Simulation summary

LiBaYTe3(010) surface (space group Cmcm)
functional: r2SCAN+rVV10
surface formation energy: 0.60 J/m^2

Sr3AsP2(11-21) surface (space group P-62m)
functional: r2SCAN
remark: may be polar
surface formation energy: 0.83 J/m^2

Sr2AlSbO6(210) surface (space group Fm-3m)
functional: r2SCAN+rVV10
surface formation energy: 1.71 J/m^2

Li3Cu8(201) surface (space group P-1)
functional: r2SCAN
surface formation energy: 1.23 J/m^2

Ti2Ni21B6 (space group Fm-3m), (110) surface, no spin
functional: r2SCAN
surface formation energy: 2.68 J/m^2

Gd2Zn(107) surface (space group I4/mmm)
functional: r2SCAN
surface formation energy: 1.03 J/m^2

ScCu4Al(131) surface (space group Cmmm)
functional: r2SCAN
surface formation energy: 1.64 J/m^2

BePbP2(100) surface (space group I-42d)
functional: r2SCAN
surface formation energy: 0.69 J/m^2

Mn3Ga2Si3O12(110) surface (space group Ia-3d)
functional: r2SCAN+U
surface formation energy: 2.07 J/m^2

Co3Os4(11-26) surface (space group R-3m)
functional: r2SCAN
remark: perhaps lowered by a distortion
surface formation energy: 2.41 J/m^2

ThWGe2(101) surface (space group Pnma)
functional: r2SCAN+rVV10
surface formation energy: 1.39 J/m^2

Os2NbGa (space group Fm-3m), (111) surface
functional: r2SCAN
surface formation energy: 3.24 J/m^2

BaCuBr3(011) surface (space group P2_1/c)
functional: r2SCAN+rVV10
surface formation energy: 0.30 J/m^2

Tl2HfSe3(20-1) surface (space group P2_1/m)
functional: r2SCAN+rVV10
surface formation energy: 0.29 J/m^2

In2SbAs (space group P-4m2), (110) surface
functional: r2SCAN+rVV10
surface formation energy: 0.71 J/m^2

LuCuO3(201) surface (space group Pnma)
functional: r2SCAN+U
surface formation energy: 1.34 J/m^2